ordered TiGe₀.₂₅Si₀.₇₅ in P2₁/m, #11, Pd in dilute solid solution | r2SCAN (remark: it replaces Ti) | enthalpy of solution at saturation: 1.61 eV | solute misfit volume: 1.7 Å³ per solute atom
Zr₆O₂N(010) surface in Pnnm, #58, top layer Zr, then 2 Zr | r2SCAN | workfunction: 3.03 eV